Q: What does RPBE + dilute-defect thermodynamics give for Al3V in I4/mmm (0.2 at.% excess Al, D022 structure) (remark: the same calculation in r2SCAN missed its lab check on diffusion in compounds; uses lower magnetic states in which it wasn't relaxed)?
A: The effective activation energy for diffusion along c via the Al antisite-vacancy pair at 300 °C (formation + migration) is 4.44 eV and the effective activation energy for diffusion along c via the V antisite-vacancy pair at 300 °C (formation + migration) is 5.74 eV.

Q: What does r²SCAN + dilute-defect thermodynamics give for Al3Ni in Pnma (0.2 at.% excess Al) (remark: this method missed its lab check on diffusion in compounds; a lower path may exist)?
A: The Arrhenius activation energy of Db for the Al antisite-vacancy pair at 300 °C, including defect formation and migration is 2.37 eV and the Arrhenius activation energy of Db for the Ni antisite-vacancy pair at 300 °C, including defect formation and migration is 5.43 eV.